Computed values

Calculations on Ni2Te3 (R-3) with DFT-HSE06 yield a calculated band-gap energy of 0.00 eV.
Calculations on Lu2O2Sc (I4/mmm) (on the lattice of Lu2BiO2) with DFT-HSE06 yield a calculated band-gap energy of 0.00 eV.
With DFT-r2SCAN, we obtain for Sn3SeTe2 (I4/mmm) a volume of 30.7 Å^3/atom.
With DFT-r2SCAN, we obtain for Al3NiPt2 (P-4m2) (at 4 GPa) a calculated band-gap energy of 0.00 eV.
With BEEF-vdW, we obtain for Fe5Ga4Si (P4/mmm) (on the lattice of Fe5Al4Si) an electronic density of states near the Fermi level (within about 0.2 eV) of 0.996 states/eV per atom, a spin polarization near the Fermi level of -59.11 % and a max. atomic spin moment m_s of 0.753 μ_B.
Calculations on FLaS (P4/nmm) (+1% biaxial strain in the (001) plane, other dimensions held) with PET-MAD-S 1.6 (machine-learned potential) yield a strain energy E_s of 2.531 meV per atom and a mean in-plane normal stress in the tension-positive convention of 2.071 GPa.
With rVV10, we obtain for C20H10N2 (P-1) (at 4.5 GPa) (remark: doubtful: the cell isn't fully relaxed) a hole effective mass (harmonic mean over directions) of 2.340 m_0.
Calculations on CoFe2Ni2Pd3 (R3m) (at 1.5 GPa) with DFT-r2SCAN yield an electronic density of states near the Fermi level (within about 0.2 eV) of 0.919 states/eV per atom, a spin polarization near the Fermi level of -66.57 % and a max. atomic spin moment m_s of 3.130 μ_B.